crystal & symmetry & functional & remark & result \\
\hline
tetragonal Pt$_{4}$Au$_{5}$ & I4/mmm & EAM (force field) & - & G$_{H}$ 35.46 GPa; modulus of elasticity (Hill average) 98.67 GPa; single-crystal elastic constant C11 229.0 GPa; single-crystal elastic constant C12 104.5 GPa; single-crystal elastic constant C13 132.3 GPa; single-crystal elastic constant C33 172.5 GPa \\
monoclinic InCuHfSe$_{3}$ & P2$_{1}$/m & PET-OMat-S (machine-learned potential) & - & G$_{H}$ 18.60 GPa; modulus of elasticity (Hill average) 47.21 GPa; Poisson's ratio (Hill) 0.269; longitudinal acoustic velocity (polycrystalline average) 2.979 km s⁻¹; transverse acoustic velocity v$_{T}$ in polycrystalline form 1.674 km s⁻¹; elastic-constant Debye temperature T$_{D}$ 190.3 K \\
Cd4SSe2Te & Amm2 & r2SCAN & - & G$_{H}$ 15.49 GPa; modulus of elasticity (Hill average) 42.14 GPa; Poisson's ratio (Hill) 0.360; longitudinal acoustic velocity (polycrystalline average) 3.615 km s⁻¹; transverse acoustic velocity v$_{T}$ in polycrystalline form 1.688 km s⁻¹; elastic-constant Debye temperature T$_{D}$ 183.6 K \\
CaMgGe4O10 & Pmc21 & rigid-ion Morse (force field) & - & G$_{H}$ 77.37 GPa; modulus of elasticity (Hill average) 201.2 GPa; ω$_{max}$(Γ) of the simulation cell 939.2 cm-1; E$_{mix}$ (ref. CaGe$_{2}$O$_{5}$ and MgGe$_{2}$O$_{5}$, both Pbam) 4.822 meV/atom; Poisson's ratio (Hill) 0.301; longitudinal acoustic velocity (polycrystalline average) 7.379 km s⁻¹ \\
NaAgGa2Se4 & I-4 & MACE-MPA-0 (machine-learned potential) & - & G$_{H}$ 11.20 GPa; modulus of elasticity (Hill average) 30.57 GPa; ω$_{max}$(Γ) of the simulation cell 226.4 cm-1; Poisson's ratio (Hill) 0.364; longitudinal acoustic velocity (polycrystalline average) 3.393 km s⁻¹; transverse acoustic velocity v$_{T}$ in polycrystalline form 1.567 km s⁻¹ \\
Sn2Si3C4Ge & Imm2 & SevenNet-0 (machine-learned potential) & doubtful: the cell is unstable against strain in DFT & G$_{H}$ 53.66 GPa; modulus of elasticity (Hill average) 142.1 GPa; Poisson's ratio (Hill) 0.324; longitudinal acoustic velocity (polycrystalline average) 6.345 km s⁻¹; transverse acoustic velocity v$_{T}$ in polycrystalline form 3.237 km s⁻¹; elastic-constant Debye temperature T$_{D}$ 444.4 K \\
triclinic AgAu$_{3}$Hg$_{4}$Se$_{2}$S$_{2}$ & P1 & PET-MAD-S 1.6 (machine-learned potential) & doubtful: it relaxed to a cell whose proportions differ from the given one's by over 8% & G$_{H}$ 4.59 GPa; modulus of elasticity (Hill average) 13.04 GPa; ω$_{max}$(Γ) of the simulation cell 329.3 cm-1; E$_{mix}$ (ref. AgAu$_{3}$Hg$_{4}$S$_{4}$ and AgAu$_{3}$Hg$_{4}$Se$_{4}$, both P$\bar{1}$) 0.974 meV/atom; Poisson's ratio (Hill) 0.421; longitudinal acoustic velocity (polycrystalline average) 1.903 km s⁻¹ \\
tetragonal ordered ZnS$_{0.25}$Te$_{0.75}$ & I$\bar{4}$2m & Stillinger-Weber (force field) & - & G$_{H}$ 28.84 GPa; modulus of elasticity (Hill average) 76.90 GPa; single-crystal elastic constant C11 106.0 GPa; single-crystal elastic constant C12 61.44 GPa; single-crystal elastic constant C13 62.62 GPa; single-crystal elastic constant C33 106.3 GPa \\
Bi2Sb4Se3Te6 & Cm & PET-MAD-S 1.6+D3(BJ) (machine-learned potential) & - & G$_{H}$ 18.42 GPa; modulus of elasticity (Hill average) 46.15 GPa; Poisson's ratio (Hill) 0.253 \\
orthorhombic ordered BaS$_{0.5}$Te$_{0.5}$ & Pmmn & PET-OMAD-S (machine-learned potential) & - & G$_{H}$ 20.11 GPa; modulus of elasticity (Hill average) 51.02 GPa; Poisson's ratio (Hill) 0.268; longitudinal acoustic velocity (polycrystalline average) 3.599 km s⁻¹; transverse acoustic velocity v$_{T}$ in polycrystalline form 2.025 km s⁻¹; elastic-constant Debye temperature T$_{D}$ 201.7 K \\
rhombohedral Ba$_{2}$PtNi & R3m & MACE-MPA-0 (machine-learned potential) & - & G$_{H}$ 7.81 GPa; modulus of elasticity (Hill average) 20.30 GPa; single-crystal elastic constant C11 44.19 GPa; single-crystal elastic constant C12 18.78 GPa; single-crystal elastic constant C13 3.86 GPa; single-crystal elastic constant C33 23.94 GPa \\
tetragonal AuGaTe$_{2}$ & I$\bar{4}$2d & PBEsol & - & G$_{H}$ 20.58 GPa; modulus of elasticity (Hill average) 54.89 GPa; single-crystal elastic constant C11 72.97 GPa; single-crystal elastic constant C12 47.13 GPa; single-crystal elastic constant C13 46.33 GPa; single-crystal elastic constant C33 69.91 GPa \\
rhombohedral In$_{4}$GaAs$_{3}$Sb$_{2}$ & R3m & MACE-MPA-0 (machine-learned potential) & - & G$_{H}$ 19.22 GPa; modulus of elasticity (Hill average) 50.63 GPa; single-crystal elastic constant C11 77.39 GPa; single-crystal elastic constant C12 33.19 GPa; single-crystal elastic constant C13 27.82 GPa; single-crystal elastic constant C33 82.58 GPa \\
MgGaAlSe2Te2 & C2 & HSE06 & - & G$_{H}$ 18.66 GPa; modulus of elasticity (Hill average) 47.41 GPa; Poisson's ratio (Hill) 0.270; longitudinal acoustic velocity (polycrystalline average) 3.681 km s⁻¹; transverse acoustic velocity v$_{T}$ in polycrystalline form 2.066 km s⁻¹; elastic-constant Debye temperature T$_{D}$ 222.8 K \\
triclinic Cd$_{4}$HgSeTe$_{4}$ & P1 & Stillinger-Weber (force field) & - & G$_{H}$ 20.18 GPa; modulus of elasticity (Hill average) 52.58 GPa; ω$_{max}$(Γ) of the simulation cell 226.9 cm-1; E$_{mix}$ (ref. Cd$_{5}$SeTe$_{4}$ and Hg$_{5}$SeTe$_{4}$, both I$\bar{4}$) 1.453 meV/atom; Poisson's ratio (Hill) 0.303; longitudinal acoustic velocity (polycrystalline average) 3.363 km s⁻¹ \\
monoclinic Ni$_{2}$Cu$_{3}$Al$_{2}$In$_{3}$ & Cm & MACE-MPA-0 (machine-learned potential) & - & G$_{H}$ 42.87 GPa; modulus of elasticity (Hill average) 112.0 GPa; ω$_{max}$(Γ) of the simulation cell 330.0 cm-1; E$_{mix}$ (ref. Ni$_{2}$Cu$_{3}$Al$_{5}$ and Ni$_{2}$Cu$_{3}$In$_{5}$, both Cm) 29.67 meV/atom; Poisson's ratio (Hill) 0.306; longitudinal acoustic velocity (polycrystalline average) 4.529 km s⁻¹ \\
tetragonal Ba$_{2}$CaCu$_{2}$ZnO$_{6}$ & P4/mmm & SevenNet-l3i5 (machine-learned potential) & - & G$_{H}$ 35.19 GPa; modulus of elasticity (Hill average) 91.29 GPa; single-crystal elastic constant C11 160.0 GPa; single-crystal elastic constant C12 70.16 GPa; single-crystal elastic constant C13 28.43 GPa; single-crystal elastic constant C33 119.5 GPa \\
monoclinic ordered Si$_{3.5}$Ge$_{2.5}$C & C2 & PBEsol & - & G$_{H}$ 74.24 GPa; modulus of elasticity (Hill average) 180.6 GPa; Poisson's ratio (Hill) 0.216; empirically estimated Vickers hardness 11.21 GPa \\
trigonal CsKSSe & P3m1 & r2SCAN & - & G$_{H}$ 7.98 GPa; modulus of elasticity (Hill average) 20.55 GPa; single-crystal elastic constant C11 28.91 GPa; single-crystal elastic constant C12 16.23 GPa; single-crystal elastic constant C13 9.19 GPa; single-crystal elastic constant C33 21.80 GPa \\
orthorhombic La$_{3}$In$_{2}$ & Immm & PET-OMat-S (machine-learned potential) & - & G$_{H}$ 16.99 GPa; modulus of elasticity (Hill average) 44.33 GPa; Poisson's ratio (Hill) 0.304; longitudinal acoustic velocity (polycrystalline average) 3.029 km s⁻¹; transverse acoustic velocity v$_{T}$ in polycrystalline form 1.606 km s⁻¹; elastic-constant Debye temperature T$_{D}$ 167.3 K \\
orthorhombic K$_{2}$Au$_{2}$ZrTe$_{4}$ & C222 & HSE06 & - & G$_{H}$ 8.70 GPa; modulus of elasticity (Hill average) 23.16 GPa; Poisson's ratio (Hill) 0.331; longitudinal acoustic velocity (polycrystalline average) 2.405 km s⁻¹; transverse acoustic velocity v$_{T}$ in polycrystalline form 1.209 km s⁻¹; elastic-constant Debye temperature T$_{D}$ 125.5 K \\
HgCd2SSe2 & P1 & Stillinger-Weber (force field) & - & G$_{H}$ 29.21 GPa; modulus of elasticity (Hill average) 74.66 GPa; Poisson's ratio (Hill) 0.278; longitudinal acoustic velocity (polycrystalline average) 3.868 km s⁻¹; transverse acoustic velocity v$_{T}$ in polycrystalline form 2.145 km s⁻¹; elastic-constant Debye temperature T$_{D}$ 237.7 K \\
cubic V$_{2}$MnNi$_{3}$Ga$_{2}$ & Pn$\bar{3}$m & SevenNet-0 (machine-learned potential) & - & G$_{H}$ 8.40 GPa; modulus of elasticity (Hill average) 24.78 GPa; ω$_{max}$(Γ) of the simulation cell 222.9 cm-1; E$_{mix}$ (ref. VMn$_{2}$Ga and VNi$_{2}$Ga, both Fm$\bar{3}$m) -18.41 meV/atom; Poisson's ratio (Hill) 0.475; longitudinal acoustic velocity (polycrystalline average) 4.652 km s⁻¹ \\
hexagonal Zr$_{3}$CoRuSn$_{3}$ & P$\bar{6}$2c & PET-OMat-S (machine-learned potential) & - & G$_{H}$ 51.66 GPa; modulus of elasticity (Hill average) 134.7 GPa; ω$_{max}$(Γ) of the simulation cell 217.3 cm-1; E$_{mix}$ (ref. Zr$_{3}$Co$_{2}$Sn$_{3}$ and Zr$_{3}$Ru$_{2}$Sn$_{3}$, both P$\bar{6}$2m) 2.266 meV/atom; Poisson's ratio (Hill) 0.303; longitudinal acoustic velocity (polycrystalline average) 4.708 km s⁻¹ \\